DFT results

formula; space group; theory; remark; mean altermagnetic splitting in HSE06 [eV]
Co4Fe8V3O18(PO4)3; C2; hybrid DFT (HSE06); -; 0.222
CuNiO2; I41/amd; a study of an altermagnet's splitting in HSE06 (with r2SCAN+U's k-mesh correction); from a coarse k-mesh; 0.061
Fe6AlTi4O16(AsO4); C2; hybrid DFT (HSE06); -; 0.207
V5O8; Cc; a test of r2SCAN+U's magnetic order (no splitting calculated); not an altermagnet; 0.000
V4WO9; P-1; a test of r2SCAN+U's magnetic order (no splitting calculated); not an altermagnet; 0.000
Cr4NbW2O14; P42nm; a study of an altermagnet's splitting in HSE06 (with r2SCAN+U's k-mesh correction); from a coarse k-mesh; 0.191
Ni5HfO4(BO3)2; Pnma; a study of an altermagnet's splitting in HSE06 (with r2SCAN+U's k-mesh correction); from a coarse k-mesh; 0.007
vanadium antimonate (VSbO4); I41md; a test of r2SCAN+U's magnetic order (no splitting calculated); not an altermagnet; 0.000